{"formula": "alpha-quartz SiO₂", "sg": "P3₂21, no. 154", "case": "B–H complex (B_Si–Hᵢ), charge 0, atom: B with 3 O at 1.37 to 1.38 Å, part of the defect", "xc": "r2SCAN", "B Bader charge q (ground state) [e]": 2.40}
{"formula": "monoclinic HfO₂", "case": "B at an interstitial site, charge -1, atom: B with 1 O at 1.41 Å and 3 Hf at 2.31 to 2.42 Å, part of the defect", "xc": "r2SCAN", "B Bader charge q (ground state) [e]": 0.07}